DFT results

r2SCAN predicts that monoclinic barium tellurite [P2_1/m, no. 11] has a density ρ of 5.54 g/cc, an energy above the convex hull of competing phases of -27 meV atom⁻¹ and a cohesive energy per atom of 4.66 eV/atom.
r2SCAN predicts that tetragonal Ni2GeSi3 [P4/nmm, no. 129] has an atomic volume of 14 A^3/atom.
r2SCAN predicts that monoclinic Sr3C4Te [C2/m, no. 12] has an energy separation to the next conduction band at the CBM of 1.98 eV, a smallest energy separation to the next band among states near the valence band maximum of 0.55 eV, an effective hole mass mh* along the direction of smallest mass of 0.30 m_e, an absolute VBM offset between spin channels of 0.00 eV and a separation ΔE between the top valence band and the next lower band at the hole band edge of 0.64 eV.
r2SCAN gives the (20-1) facet of monoclinic neodymium monosilicate [C2/c, no. 15] a γ_surf of 1.0 J/m².
r2SCAN predicts that cubic Mn4Co4Ni4GeSi3 [P-43m, no. 215] has a bulk elastic modulus of 190 GPa.
r2SCAN predicts that triclinic Li2Mo2Se3 [P-1, no. 2] has a density ρ of 5.41 g/cc, an energy above the convex hull of competing phases of 51 meV atom⁻¹ and a cohesive energy per atom of 4.06 eV/atom.
r²SCAN+rVV10 gives GdBi31O16Se32 [P4mm] an exfoliation energy per unit area of 34.0 meV/Å².
r2SCAN gives orthorhombic AcRh2Sn [Cmcm, no. 63] a magnetization M of 0.0 μB per atom.